Q: What does r2SCAN+rVV10 give for Ba2Sb2Se5 (P-3m1)?
A: The atomic volume is 30.8 A^3/atom.

Task: estimate the HSE06 result for Ag2TeS3 (Cc, #9).
Answer: computed lowest direct bandgap 2.46 eV

Task: estimate the HSE06 result for K2Na13Bi5 (I4/mmm).
Answer: computed Eg 0.25 eV

Q: What does r²SCAN give for Ru2RbO5F (I4_1md, #109) (bands: r2scan)?
A: The energy width W of the d bands nearest the Fermi level is 2.88 eV, the magnitude of the largest tight-binding hopping matrix element of the frontier d bands is 0.441 eV and the energy spread of the frontier d-orbital levels is 0.39 eV.

Q: What does r²SCAN give for CrMnSn4 (P4/nbm)?
A: The K0 is 58 GPa.

Q: What does r2SCAN+rVV10 give for BaOs2P2 (I4/mmm)?
A: The magnetic moment per atom is 0.00 μ_B/atom.

Task: estimate the r²SCAN result for AgLaAs2 (P2_1/m, #11) (no spin).
Answer: enthalpy of formation -0.96 eV atom⁻¹

Q: What does HSE06 give for Cs3TaSe5 (P63/m)?
A: The computed Eg is 0.00 eV.

Task: estimate the r²SCAN result for Cr9PdRb2S16 (P1, #1).
Answer: magnetic moment per atom 0.50 μ_B/atom

Q: What does r2SCAN+rVV10 give for TcO4Se (C2/m, #12)?
A: The computed Eg is 0.80 eV.

Q: What does PBEsol give for Mn2RbPTe (I4mm, #107)?
A: The largest local moment is 3.13 μB, the saturation magnetic polarisation Js is 0.00 T and the energy change from FM to the most stable non-FM ordering is -143 meV per magnetic atom.

Q: What does r²SCAN give for PbBe3O4 (P-62c)?
A: The atomic volume is 10.3 A^3/atom.

Q: What does r²SCAN give for beta″-Al3Mg (no spin)?
A: The crystallographic density Dx is 2.53 g/cm^3, the cohesive energy per atom is 3.11 eV atom⁻¹ and the electronic density of states at the Fermi level N(EF) is 0.33 per eV per atom.

Q: What does r2SCAN+rVV10 give for Mo2Cl3F3 (Cmcm)?
A: The enthalpy of formation is -1.92 eV atom⁻¹.

Q: What does r²SCAN give for K2IrClF5 (Cmcm)?
A: The largest local moment is 0.47 μB, the saturation magnetic polarisation Js is 0.00 T and the energy change from FM to the most stable non-FM ordering is -15 meV per magnetic atom.

Q: What does HSE06 give for Al2Ca4Si2O11 (C2, #5)?
A: The computed Eg is 6.57 eV.

Task: estimate the optB86b-vdW result for PdSi2Se5 (Cm).
Answer: crystallographic density Dx 4.58 g/cm^3 and formation energy ΔEcp relative to the most competing phases 30 meV per atom

Task: estimate the r²SCAN result for LiBaBi (P63/mmc).
Answer: crystallographic density Dx 5.81 g/cm^3, formation energy ΔEcp relative to the most competing phases -67 meV per atom and cohesive energy per atom 3.00 eV atom⁻¹

Q: What does r²SCAN give for Sn2Ni3La (P6/mmm, #191)?
A: The crystallographic density Dx is 8.25 g/cm^3, the formation energy ΔEcp relative to the most competing phases is 190 meV per atom, the cohesive energy per atom is 4.36 eV atom⁻¹ and the electronic density of states at the Fermi level N(EF) is 0.78 per eV per atom.

Q: What does PBE give for Ni5Eu (P6/mmm, #191)?
A: The largest local moment is 6.51 μB, the saturation magnetic polarisation Js is 0.62 T and the absolute spin polarisation at the Fermi level is 83 %.

Q: What does PBEsol, Reuss's bound at 300 K give for CrSrO4 (P6_222, #180)?
A: The BR (300 K, PBEsol) is 48 GPa.

Task: estimate the r²SCAN result for Mn2O3 (C2/c).
Answer: crystallographic density Dx 5.14 g/cm^3, formation energy ΔEcp relative to the most competing phases 27 meV per atom and cohesive energy per atom 5.04 eV atom⁻¹
As measured, Mn2O3 (bixbyite, Tl2O3 type, Ia-3) has a density of 5.032 g/cm³ (298 K, X-ray density). As measured, Mn2O3 (phase not stated) has a cohesive energy of 4.76 eV per atom.

Q: What does r²SCAN give for CoVTaB5 (Cmcm, #63)?
A: The magnetic moment per atom is 0.00 μ_B/atom.

Q: What does PBE give for Ag2Mg2Ba (I4/mmm, #139)?
A: The enthalpy of formation is -0.19 eV atom⁻¹.